{"compound": "Sn2TeS6", "space_group": "P-31m", "method": "rVV10", "electron effective mass [electron masses]": 0.43}
{"compound": "chromium rhodium carbide Cr2Rh2C", "space_group": "R-3m", "method": "PBEsol+DMFT", "largest lasting moment of a d shell in the paramagnet [μB]": 0.235, "largest instantaneous moment of a d shell [μB]": 1.911, "mass enhancement of the quasiparticles": 1.241}
{"compound": "L10 PtV (101) surface", "system": "15.4 Å thick film", "method": "r²SCAN", "density of states within about 0.2 eV of the Fermi level [states/eV per atom]": 0.860}
{"compound": "Zn4HgSe2Te3 (11-20) surface", "space_group": "R3m", "system": "8.5 Å thick film", "method": "HISS", "calculated band gap [eV]": 2.50}
{"compound": "LaIr2Al3", "space_group": "Cmcm", "system": "(110) surface, 6.2 Å film", "method": "HSE06", "calculated band gap [eV]": 0.00}
{"compound": "V2LaSi2C", "space_group": "P4/mmm", "system": "neutral native silicon interstitial (Si_i), supercell of 24 atoms", "method": "HSE06", "density of states within about 0.4 eV of the Fermi level [states/eV per atom]": 0.349}
{"compound": "Au-In compound Au3In", "space_group": "Pmmn", "method": "PBEsol", "formation energy [eV per atom]": -0.14}
{"compound": "Ti4GeSi", "space_group": "P4/mcc", "method": "r2SCAN+SOC", "density of states within about 0.4 eV of the Fermi level [states/eV per atom]": 0.556}